Calculated properties

crystal  space group  case  method  remark  result
PbPdMgLi  F-43m, No. 216  -  AM05  -  electronic density of states near the Fermi level (within about 0.2 eV) 0.274 states/eV per atom; mean Fermi velocity ⟨vF⟩ 9.491 10⁵ m/s
In2GaPBi2  I-4m2  -  GGA-PBEsol  -  bulk modulus K 45 GPa
Sn3MgN4  Pm-3m, No. 221  -  r²SCAN  -  theoretical density 7.110 g/cm3; mean NN distance 2.336 Å; cell parameter a 4.671 Å; average distance from the Sn site to its 6 nearest neighbors 2.336 Å
HgSr2Ge  P4/mmm, No. 123  P4/mmm-ordered, unlike-pair fraction 67%  r²SCAN  -  refractive index n (λ = 193 nm) 1.018
SnAu3Sr4  Pmm2, No. 25  -  r²SCAN  -  heat of formation -0.8 eV atom⁻¹
VTa2HfC3  R3m, No. 160  -  GGA-PBEsol  -  heat of formation -0.6 eV atom⁻¹
SrB2PbO6  R-3, No. 148  +3% (0001) biaxial strain  MACE-MPA-0 (machine-learned potential)  -  E_strained − E_unstrained 13.54 meV per atom; average in-plane stress (σxx + σyy)/2 (tensile > 0) 5.380 GPa
Cu2Pt3Ti  Cmmm, No. 65  -  GGA-PBEsol  -  wavenumber of the lowest-lying optical phonon at the Brillouin zone centre (negative if imaginary) 88.53 cm⁻¹
PdCu2Sn4  C2/m  -  optPBE-vdW  doubtful: it includes the strain energy of another functional's geometry  heat of formation -0.1 eV atom⁻¹
PbSnZn2Se4  R3m  -  HSE06  -  electronic density of states near the Fermi level (within about 0.2 eV) 0.039 states/eV per atom
CaH2  Fm-3m, No. 225  -1% (001) biaxial strain  mBEEF  -  calculated direct gap Eg,dir 3.668 eV
GaSn4S8  F-43m, No. 216  -  r²SCAN  -  bulk modulus K 48 GPa
Ge2SiC  R3m, No. 160  -  r²SCAN  -  electronic density of states near the Fermi level (within about 0.2 eV) 0.128 states/eV per atom
C16H8N2  P-1, No. 2  2 GPa  LDA  -  orientationally averaged effective hole mass (harmonic average) 2.302 m0
ScCdMgN  R3m, No. 160  -  HSE06  doubtful: it includes the strain energy of another functional's geometry  energy difference ΔE with respect to the P2/m ordered configuration -158.4 meV per atom
Cu3Co  I4/mmm, No. 139  -  LDA  -  single-crystal elastic constant C12 168.3 GPa; single-crystal elastic constant C13 180.5 GPa; single-crystal elastic constant C33 247.5 GPa; single-crystal elastic constant C44 120.8 GPa; largest local spin magnetic moment μ_spin 1.192 Bohr magnetons; E_MCA (positive: easy axis, negative: easy plane) 0.019 meV per atom